Calculated properties

Task: estimate the HSEsol result for SiGe in P-3m1.
Answer: calculated widest gap near the Fermi level 0.778 eV and calculated gap between filled and empty levels 0.778 eV
In the lab, Si0.5Ge0.5 (alloy, amorphous) shows an optical gap of 1.45 eV (film, hydrogenated a-Si,Ge:H, about 50 at.% Ge, glow discharge, Tauc plot).

Task: estimate the DFT-LDA result for the (11-20) surface of HgZnSSe in #160 (4.1 Å thick layer).
Answer: ionization potential 5.79 eV

Task: estimate the PBE+D3(BJ) result for Ca₃MgCl₈ in #12.
Answer: mean electronic relative permittivity 2.815 and long-wavelength refractive index (mean over directions) 1.678

Q: What does DFT-LDA give for the (010) surface of HfTa₃ in #65 (9.5 Å thick layer)?
A: The calculated band gap is 0.00 eV.

Q: What does DFT (PBEsol) give for hexagonal iron telluride in #194?
A: The lattice constant a is 4.064 Å, the lattice constant c is 4.981 Å, the density is 8.551 g/cm³, the mean distance to the nearest neighbour is 2.573 Å and the shortest distance between two atoms is 2.491 Å.
In the lab, it shows a = 3.81, c = 5.66 Å (NiAs type (B8)). In the lab, FeTe (P4/nmm) shows a density of 6.8 g/cm³.

Task: estimate the SevenNet-0 (machine-learned potential) result for Ga₃Al₂As₃Sb₂ in #119.
Answer: bulk modulus 50 GPa

Q: What does optB88-vdW give for a substitutional Sn impurity at the Sb site (site 2 of 2) in a sheet of Sb₄S₃Te₃ (1 of 8 replaced) (remark: doubtful)?
A: The substitution energy is -0.10 eV.

Q: What does DFT (PBE) give for the (100) surface of iridium oxide in #136 (4.5 Å thick layer) (remark: doubtful: it includes the strain energy of another functional's geometry)?
A: The surface energy is 1.85 J/m².

Q: What does DFT (PBE) give for the (001) surface of ZnWO4 in P2/c (10.0 Å film)?
A: The ionization potential is 7.74 eV.

Task: estimate the r2SCAN meta-GGA result for Cd₂SeTe in #129.
Answer: density of states within about 0.2 eV of the Fermi level 0.218 states/eV per atom

Q: What does DFT (PBE) give for the (11-20) surface of Ge₆SiC in #156 (3.9 Å thick layer)?
A: The electron affinity is 4.14 eV.

Task: estimate the DFT-LDA result for a sheet of ZrTe5 in Cmcm (2 layers).
Answer: work function 4.64 eV

Q: What does RPBE give for N substituting for C in Nb4C2PS in P-6m2 (under +2.4% of biaxial strain in the (0001) plane, 1 in 8) (remark: doubtful: it includes the strain energy of another functional's geometry)?
A: The substitution energy is -0.28 eV.

Q: What does DFT (PBE) give for CoNiSi₄ in #123?
A: The density of states within about 0.4 eV of the Fermi level is 0.202 states/eV per atom.

Task: estimate the PBE+D3(BJ) result for a substitutional Br impurity at the Se site (site 5 of 7) in Ta₂W₂Se₇Te in #156 (1 of 21 replaced).
Answer: substitution energy 0.82 eV

Task: estimate the r2SCAN meta-GGA result for the (10-10) surface of Hf₂ZrC₃ in #164 (5.7 Å thick layer) (remark: doubtful: it includes the strain energy of another functional's geometry).
Answer: surface energy 4.14 J/m²

Task: estimate the r2SCAN meta-GGA result for the (100) surface of SrCu₂As₂ in #139 (8.3 Å thick layer).
Answer: surface energy 0.84 J/m²

Task: estimate the DFT (PBEsol) result for the (11-20) surface of MgZnO2 in P3m1 (9.8 Å film).
Answer: surface energy 1.25 J/m²

Task: estimate the revTPSS result for a neutral As vacancy in Al4AsSb3 in Cm (32-atom cell, from the pure elements) (remark: doubtful: it includes the strain energy of another functional's geometry).
Answer: formation energy 3.68 eV

Task: estimate the DFT (PBE) result for InGaNAs in #156.
Answer: lowest optical phonon at the zone centre (negative if imaginary) 47.73 cm⁻¹

Q: What does DFT (PBE) give for the (001) surface of MnP-type rhodium germanide (6.5 Å thick layer)?
A: The surface energy is 1.43 J/m².

Task: estimate the DFT (PBE) result for a neutral Ga-on-Al antisite (site 2 of 4) in GaAl2AsSb2 in Pm (24-atom cell).
Answer: mean outward shift of the defect site's first shell of neighbours 0.000 Å and largest shift of a host atom 0.007 Å

Q: What does MACE-MPA-0+D3(BJ) (machine-learned potential) give for an atomically thin sheet of hafnium nitride chloride in #166 (1-layer slab)?
A: The cleavage energy is 0.37 J/m².

Task: estimate the DFT (PBE) result for the (110) surface of FeCoPd₂ in #47 (6.6 Å thick layer).
Answer: density of states within about 0.2 eV of the Fermi level 0.993 states/eV per atom, spin polarisation near the Fermi level -77.64 % and largest spin moment on one atom 3.155 μB